{"compound": "N-site Au substitutional in a freestanding hexagonal BN sheet", "method": "r2SCAN+rVV10", "remark": "such values missed their lab check", "(1+/2+) charge transition level above the VBM [eV]": -1.39, "ε(+2/+1) vs. vacuum [eV]": -7.43, "(0/1+) charge transition level above the VBM [eV]": 1.12, "ε(+1/0) vs. vacuum [eV]": -4.93, "acceptor ionization energy (1-/0) [eV]": 4.60, "ε(0/-1) vs. vacuum [eV]": -1.44}
{"compound": "substitutional N at the O site in a-InGaZnO with In:Ga:Zn = 1:3:2", "system": "at an O site originally bonded to Ga at 1.82 Å, Ga at 1.88 Å, Zn at 1.94 Å", "method": "HSE", "remark": "a learned potential made the glass; not checked against measurements, and a related check on crystals missed; one site in one model", "(1-/1+) charge transition level above the VBM [eV]": 1.60}
{"compound": "wurtzite ZnO", "space_group": "P63mc", "system": "vacancy of O next to a vacancy of Zn, in its lowest form at each charge", "method": "HSE", "remark": "not checked against measurements", "(1+/2+) charge transition level above the VBM [eV]": 0.08, "pressure coefficient of the energy separation from the VBM up to the (+2/+1) level [meV/GPa]": -28, "d[EC − ε(+2/+1)]/dP [meV/GPa]": 44}
{"compound": "free-standing 1T-SnS2 monolayer with Al at the Sn site", "method": "rev-vdW-DF2", "remark": "a carrier spreads over the cell; one charge is never the lowest in HSE06 (negative U); its spin or shape changed in this method; such values missed their lab check", "(0/1+) charge transition level above the VBM [eV]": 0.67, "donor ionization energy (0/1+) [eV]": 0.82, "ε(+1/0) vs. vacuum [eV]": -6.28, "acceptor ionization energy (1-/0) [eV]": 0.39, "(1-/0) charge transition level below the CBM [eV]": 1.09, "ε(0/-1) vs. vacuum [eV]": -6.55}
{"compound": "α-Al2O3", "space_group": "R-3c", "system": "Fe on Al's site, in its lowest form at each charge", "method": "DD-r2SCAN", "remark": "not checked against measurements", "acceptor ionization energy (1-/0) [eV]": 5.45, "pressure coefficient of the energy separation from the VBM up to the (0/-1) level [meV/GPa]": 16, "d[EC − ε(0/-1)]/dP [meV/GPa]": 34}
{"compound": "2H-MoS2", "space_group": "P63/mmc", "system": "Zn on Mo's site", "method": "DD-RSH-CAM", "acceptor ionization energy (1-/0) [eV]": 0.24, "(1-/0) charge transition level below the CBM [eV]": 1.22, "(2-/1-) charge transition level above the VBM [eV]": 1.03, "(2-/1-) charge transition level below the CBM [eV]": 0.44}
{"compound": "ZnInGaO4", "space_group": "R3m", "system": "interstitial Ag", "method": "G0W0 from r2SCAN + r2SCAN relaxation energies", "remark": "a lower state may be missing; less sure for a partly filled d or f shell; the host's gap may be too narrow; not converged with the cell's size; not checked against measurements", "(1+/2+) charge transition level above the VBM [eV]": 0.83}
{"compound": "β-Si3N4", "space_group": "P63/m", "system": "vacancy of N, on the N site with 3 Si neighbours at a mean 1.74 Å, net spin 0 μB at charge -1 and 1 μB at charge -2, in a metastable form at charge -2", "method": "r²SCAN", "remark": "this method missed its lab check", "(2-/1-) charge transition level above the VBM [eV]": 4.32, "(2-/1-) charge transition level below the CBM [eV]": 0.67}
{"compound": "free-standing 2H-MoTe2 monolayer with Zn at the Mo site", "method": "dielectric-dependent range-separated hybrid r2SCAN", "remark": "the defect holds the carrier little better than the perfect sheet does; such values missed their lab check", "(2-/1-) charge transition level above the VBM [eV]": 1.71, "(2-/1-) charge transition level below the CBM [eV]": 0.20, "ε(-1/-2) vs. vacuum [eV]": -3.69}
{"compound": "diamond-cubic Ge", "space_group": "No. 227", "system": "substitutional copper dopant, in its lowest form at each charge", "method": "HSE", "remark": "the spin is unsure", "acceptor ionization energy (1-/0) [eV]": 0.14, "pressure coefficient of the energy separation from the VBM up to the (0/-1) level [meV/GPa]": -7, "d[EC − ε(0/-1)]/dP [meV/GPa]": 58, "expt.": "Ge (Fd-3m): defect level above the valence band = 43 meV (for Cu, acceptor ionization energy)"}
{"compound": "Zr on W's site beside an adatom of H in free-standing monolayer 2H-WSe2", "method": "dielectric-dependent range-separated hybrid r2SCAN", "remark": "the same atoms are lower as another defect; such values missed their lab check", "acceptor ionization energy (1-/0) [eV]": 0.93, "(1-/0) charge transition level below the CBM [eV]": 1.65, "ε(0/-1) vs. vacuum [eV]": -4.84}
{"compound": "additional ruthenium atom in the amorphous La2O3 matrix", "system": "mean over cells' lowest sites", "method": "PBEsol on r2SCAN geometries", "remark": "not checked against measurements; a learned potential made the glass; charge or spin leaves the guest in some cells; this method may prefer other sites", "acceptor ionization energy (1-/0) [eV]": 2.65}